reaction Mo((CH3)3CN)2(N(CH3)2)2* → Mo((CH3)3CN)2(CH3NCH2)(N(CH3)2)* + H* on Mo(110) precovered with 24.0 B per nm², supercell area of 1.75 nm² by RPBE//rev-vdW-DF2 (remark: this method puts whole depositions too far uphill; the search may have missed a lower arrangement of the layer) => reaction energy (each species adsorbed separately) 0.68 eV